DFT results

FeSi-type AlPd, Na_Pd center, 1 of 16 replaced
functional: r²SCAN
average DOS within approximately ±0.4 eV of the Fermi level: 0.236 states/eV per atom

ZrRhGa [P-62m], (10-10) surface, 6.2 Å film
functional: HSE12s
remark: doubtful: it includes the strain energy of another functional's geometry
specific surface energy: 2.18 J/m^2

Sc5AsSe5 [C2/m], (010) surface, 8.1 Å film
functional: r²SCAN
average DOS within approximately ±0.2 eV of the Fermi level: 0.320 states/eV per atom

Te3TiZr [P-1], Br_Te center (4-fold site), 1 of 18 replaced
functional: PET-OMat-S (machine-learned potential)
substitution energy E_sub: -0.11 eV